First-principles data

With LDA, we obtain for the tetragonal NiPt2W (100) surface (space group I4/mmm) (film thickness 9.5 Å) a DOS near EF (about ±0.2 eV) of 0.744 states/eV per atom.
With r²SCAN, we obtain for the (010) surface of AgHgSI (space group P212121) (11.3 Å film) an E_vac − E_CBM of 4.03 eV.